CNTi2 (I4_1/amd, no. 141), Ir(N) center, ordered alloy
functional: r²SCAN
Bader charge on Ir: -1.33 e
Ir magnetic moment: 0 Bohr magnetons
defect relaxation volume: 16.8 Å3
closest Ir-Ti contact: 2.34 Å
closest Ir-C contact: 3.05 Å